{"compound": "Ni12 Sn3 Te2", "space_group": "#107", "system": "wavelength: 633, thickness: 10", "method": "r²SCAN, from the optical spectrum", "Drude plasma frequency [eV]": 2.50}